Simulation summary

Calculations on Cu4NbS4Cl (space group #46) with HSE06 yield a calculated bandgap energy of 1.62 eV.